DFT results

| crystal | space group | system | method | remark | E_f [eV] |
|---|---|---|---|---|---|
| Sr2Sb2O7 | Imma | neutral O vacancy (site 1 of 3), 44-atom cell, from the pure elements | vdW-DF-C09 | doubtful: it includes the strain energy of another functional's geometry | 3.67 |
| Mg5Zn | R32 | neutral V_Mg (next to 10 Mg and 2 Zn), supercell size: 48 atoms, chemical potential limit: Zn-rich | DFT-PBEsol | - | 0.85 |
| TaNb5As2P4 | P1 | neutral V_P (site 3 of 4), 48 atoms per supercell, pure elements as reference | MS0 | doubtful: it includes the strain energy of another functional's geometry | 4.30 |
| RbEuO2 | R-3m | neutral V_Eu, 28 atoms per supercell, pure elements as reference | hybrid DFT (HSE06) | doubtful: it includes the strain energy of another functional's geometry | 12.29 |
| GeSi3C3Sn | C2 | neutral Si_Sn, 32 atoms per supercell, pure elements as reference | hybrid DFT (HSE06) | - | -1.04 |
| ordered Hf0.8Zr0.2S1.2Se0.8 | P3m1 | neutral Se_S (site 1 of 6), 45 atoms per supercell, pure elements as reference | r2SCAN+D3(BJ) | - | 0.49 |
| Ag7Sn | Fm-3m | neutral V_Sn, supercell size: 32 atoms, chemical potential limit: Sn-rich | DFT (r2SCAN) | - | 0.99 |
| Ga6PAs2Sb3 | P1 | neutral V_Ga (site 2 of 6), 24 atoms per supercell, pure elements as reference | hybrid DFT (HSE06) | doubtful: it includes the strain energy of another functional's geometry | 2.69 |
| MgAg5Zn | P4/mmm | neutral Mg interstitial, 28-atom cell, from the pure elements | DFT (r2SCAN) | - | -0.70 |
| Ba3Ti2S7 | I4/mmm | neutral Ti vacancy, 24-atom cell, from the pure elements | r2SCAN+SOC | doubtful: it includes the strain energy of another functional's geometry | 8.17 |
| Ca4Al3Si | Pmm2 | neutral V_Ca (next to 5 Al and 2 Si), 32 atoms per supercell, pure elements as reference | DFT (r2SCAN) | - | 2.56 |
| FeSeS | P21/c | neutral S_i, 24 atoms per supercell, pure elements as reference | hybrid DFT (HSE06) | - | 5.27 |
| InGa6As7 | R3m | neutral V_As (site 6 of 7), 42 atoms per supercell, pure elements as reference | DFT (r2SCAN) | doubtful | 3.53 |
| In4Ga3AlSb8 | Pm | neutral Sb vacancy (site 2 of 8), 32-atom cell, from the pure elements | optPBE-vdW | doubtful: it includes the strain energy of another functional's geometry | 1.69 |
| In6N5As | P3m1 | neutral V_In (site 6 of 6), 36 atoms per supercell, pure elements as reference | DFT (r2SCAN) | - | 5.07 |
| ZrTaMo2S8 | P-6m2 | neutral V_Mo, 36 atoms per supercell, pure elements as reference | PET-MAD-S 1.6 (machine-learned potential) | doubtful: it includes the strain energy of another functional's geometry | 6.22 |